Simulation summary

Crystal, Case, Theory, Remark, Result
O on N's site beside a vacancy of N in free-standing monolayer h-BN, -, HSE06, "such sites, shapes and spins missed their lab check", "net magnetic moment from spin at q = +2 0.0 Bohr magnetons; distance from O to the nearest B atom, charge state q = +2 1.47 Å; Bader charge of the O atom in charge state +2 -1.65 e; net magnetic moment from spin at q = +1 1 Bohr magnetons; distance from O to the nearest B atom, charge state q = +1 1.44 Å; Bader charge of the O atom in charge state +1 -1.65 e"
N on S's site beside a vacancy of S in the same plane in free-standing monolayer 2H-MoS2, -, HSE06, "may be a broken-symmetry spin state; such sites, shapes and spins missed their lab check", net magnetic moment from spin at q = +1 0.0 Bohr magnetons
C interstitial at SiO₂/4H-SiC interfaces on the two polar faces, "0.9 Å from the C-face 4H-SiC (0001̄) interface (interface 2) into the amorphous SiO₂, (2 O + 1 Si) bonded at q = +1, (2 O + 2 Si) bonded at q = -2", HSE06, one site in one model; the defect moves or rebonds away from this site; its depth differs with its charge, "total spin magnetic moment (q = -1) 1 Bohr magnetons; d(C–O), shortest bond of the C atom, q = -1 1.333 Å; q_IAO(C), charge state -1 0.04 e; largest atomic Hirshfeld spin population, on C, charge state -1 0.53 Bohr magnetons"
interstitial H near the interface of SiO2 on Si(001) under 1.5% biaxial compression, "5.7 Å from interface 1 in a-SiO₂, bonded to 1 O for q = +1 and to 1 Si for q = -1", HSE06, one site in one model, "total spin magnetic moment (q = 0) 1 Bohr magnetons; q_IAO(H), charge state 0 0.01 e; largest atomic Hirshfeld spin population, on H, charge state 0 0.76 Bohr magnetons"
an O vacancy with added 2 F near the interface of amorphous SiO2 on amorphous InGaZnO4, 0.3 Å into the amorphous SiO2 from interface 1, HSE06, one site in one model, total spin magnetic moment (q = 0) 0.00 Bohr magnetons
Ge3≡Ge• dangling bond near the Al₂O₃/Ge(001) interface, "interface 2 (lower Ge(001) face in contact with Al₂O₃), 0.5 Å into the Ge", HSE06, one site in one model, "total spin magnetic moment (q = -1) 0.00 Bohr magnetons; distance from the Ge atom to its nearest bonded neighbour, Ge, charge state -1 2.516 Å; q_IAO(Ge), charge state -1 0.04 e"
an O vacancy with added 2 H near the interface of amorphous Al2O3 on amorphous InGa3Zn2O8, 1.1 Å into the amorphous InGa3Zn2O8 from interface 1, HSE06, one site in one model, total spin magnetic moment (q = 0) 0.00 Bohr magnetons
Si_3≡Si• + F near the HfO₂/Si(001) interface, "0.6 Å beneath the top (001) surface of Si in contact with HfO₂, interface 1", HSE06, one site in one model, "total spin magnetic moment (q = 0) 0.00 Bohr magnetons; d(F–Si), shortest bond of the F atom, q = 0 1.614 Å; q_IAO(F), charge state 0 -0.53 e"
"vacant O site with SH introduced, near the interface of amorphous Al₂O₃ on amorphous InGaZnO₄", "a-Al₂O₃ side of interface 1, d = 0.6 Å", HSE06, one site in one model; the passivant doesn't stay bonded at the defect, "total spin magnetic moment (q = +4) 1 Bohr magnetons; largest atomic Hirshfeld spin population, on S, charge state +4 0.50 Bohr magnetons"
single Fe atom on freestanding pristine monolayer PtS₂ in the 1T phase, most stable binding configuration, r²SCAN+rVV10, -, total spin magnetic moment 6 Bohr magnetons
single Mo atom adsorbed on a suspended 2H-WS₂ monolayer, -, HSE06, "the same atoms are lower as another defect; such sites, shapes and spins missed their lab check", "net magnetic moment from spin at q = +1 5 Bohr magnetons; distance from Mo to the nearest S atom, charge state q = +1 2.57 Å; Δz of Mo above the outermost atomic plane (q = +1) 1.77 Å; Bader charge of the Mo atom in charge state +1 0.85 e; net magnetic moment from spin at q = 0 6 Bohr magnetons; distance from Mo to the nearest S atom, charge state q = 0 2.78 Å"
Ga vacancy near the interface of Al2O3 on GaN(0001), "GaN side of interface 2, the N-face (0001̄) of GaN facing Al₂O₃, 1.6 Å in, 4 N neighbours", HSE06, one site in one model, "total spin magnetic moment (q = -3) 0.00 Bohr magnetons; d(N–N), shortest across the vacancy in the -3 charge state 3.45 Å"
Ga vacancy with extra H near the interface of a-HfO₂ deposited on a-InGa₃Zn₂O₈, "a-InGa₃Zn₂O₈ side of interface 1, d = 3.0 Å", HSE06, one site in one model; the passivant doesn't stay bonded at the defect; the defect moves or rebonds away from this site, "total spin magnetic moment (q = +3) 1 Bohr magnetons; d(H–O), shortest bond of the H atom, q = +3 0.968 Å; q_IAO(H), charge state +3 0.39 e; largest atomic Hirshfeld spin population, on O, charge state +3 0.44 Bohr magnetons"
Pb substituting for In in free-standing monolayer InSe, -, HSE06, "such sites, shapes and spins missed their lab check", "net magnetic moment from spin at q = +1 0.0 Bohr magnetons; distance from Pb to the nearest Se atom, charge state q = +1 2.72 Å; Bader charge of the Pb atom in charge state +1 0.67 e; net magnetic moment from spin at q = 0 1 Bohr magnetons; distance from Pb to the nearest Se atom, charge state q = 0 2.81 Å; Bader charge of the Pb atom in charge state 0 0.69 e"
V_O near the a-Al₂O₃/a-SiO₂ interface, "0.5 Å from interface 1 in a-SiO₂, coordinated by 1 Al and 1 Si", HSE06, one site in one model, "total spin magnetic moment (q = 0) 0.00 Bohr magnetons; shortest Si–Al separation across the vacancy, charge state 0 2.58 Å"
V_O near the a-HfO₂/a-InGaZn₄O₇ interface, "6.6 Å from interface 2 in a-InGaZn₄O₇, coordinated by 1 Ga, 1 In and 2 Zn", HSE06, one site in one model, "total spin magnetic moment (q = +2) 0.00 Bohr magnetons; shortest Zn–In separation across the vacancy, charge state +2 3.52 Å"